Calculated properties

Task: estimate the DFT-LDA result for tetragonal intermetallic TaNbAu8 [#83] (remark: doubtful: it includes the strain energy of another functional's geometry).
Answer: energy of formation -0.03 eV per atom

Q: What does r²SCAN give for orthorhombic GeHf2NbSi2 [#65] (on the lattice of Hf2VSi2Ge)?
A: The theoretical band gap is 0.00 eV.